First-principles data

## Cd4HgTe5 (space group I-4), -1% biaxial strain in the (001) plane
PBEsol results
a-axis lattice constant: 10.16 Å
cell parameter along the c axis: 6.580 Å
calculated density: 6.294 g/cm^3
⟨d<sub>NN</sub>⟩: 2.804 Å
shortest Cd nearest-neighbour distance: 2.803 Å
longest Cd–neighbour distance in the first coordination sphere: 2.804 Å

## Pb<sub>3</sub>Ti<sub>2</sub>SnO<sub>9</sub> (space group No. 6)
PBEsol results
a-axis lattice constant: 5.715 Å
b-axis lattice constant: 3.959 Å
cell parameter along the c axis: 8.904 Å
calculated density: 8.408 g/cm^3
⟨d<sub>NN</sub>⟩: 2.032 Å
conventional unit cell angle β: 106.1 deg